| Compound | System | Functional | Remark | Energy change on moving Dy from the film's middle to the site, negative if favorable [eV per Dy] |
|---|---|---|---|---|
| freestanding (101)-oriented tetragonal Hf₀.₅Zr₀.₅O₂ (P42/nmc) thin film with a thickness of 6 cation layers | hkl for a, b, c = 3.6, 3.6, 5.2 Å, Hf and Zr on alternating planes, no adsorbates, 2 Dy_Hf and 1 V_O in each 45 Å² surface cell, dopants in the first subsurface cation layer | r2SCAN+rVV10 | this method missed its lab check; the doped film is only metastable with the dopants in the middle; includes a rearrangement of a face with the dopants in the middle | -0.509 |